| crystal | symmetry | system | method | result |
|---|---|---|---|---|
| HfN | Fm-3m | Os diffusing interstitially | r²SCAN | net atomic charge of Os from Bader analysis, lowest-energy state -1.58 e; m_Os, lowest-energy state 0 μB; defect-induced volume change upon relaxation, lowest-energy state 28.7 Å3; d_min(Os-N) in the lowest-energy configuration 1.95 angstrom; d_min(Os-Hf) in the lowest-energy configuration 2.38 angstrom |
| TiN | Fm-3m | Os migration by the vacancy mechanism, on Ti's site, paired with a vacancy of Ti | r²SCAN | Bader charge on Os at the saddle point 1.02 e; m_Os at the TS 0 μB; relaxation volume at the saddle point 4.3 Å3; minimum Os-N distance at the transition state 2.08 angstrom; minimum Os-Ti distance at the transition state 2.45 angstrom |
| Ta5N6 | P63/mcm | Os(Ta), most stable of the symmetry-inequivalent sites | r²SCAN | Os Bader charge 1.09 e; magnetic moment on the Os atom 0 μB; relaxation volume -0.4 Å3; d_min(Os-N) 2.15 angstrom; d_min(Os-Ta) 2.78 angstrom |
| Pd2Si | P-62m | vacancy-mediated Os diffusion, on the Pd sublattice, in a pair with one Pd vacancy | r²SCAN | Bader charge on Os at the saddle point -1.01 e; m_Os at the TS 0 μB; relaxation volume at the saddle point -1.8 Å3; minimum Os-Si distance at the transition state 2.30 angstrom; minimum Os-Pd distance at the transition state 2.79 angstrom |
| Ti3SiC2 | P63/mmc | Os on Ti's site, the lowest of the inequivalent sites | r²SCAN | Os Bader charge -0.08 e; magnetic moment on the Os atom 0 μB; relaxation volume -4.3 Å3; d_min(Os-C) 2.13 angstrom; d_min(Os-Si) 2.56 angstrom |
| TaN | P-6m2 | Os diffusing interstitially | r²SCAN | net atomic charge of Os from Bader analysis, lowest-energy state -0.63 e; m_Os, lowest-energy state 0 μB; defect-induced volume change upon relaxation, lowest-energy state 25.9 Å3; d_min(Os-N) in the lowest-energy configuration 1.92 angstrom; d_min(Os-Ta) in the lowest-energy configuration 2.32 angstrom |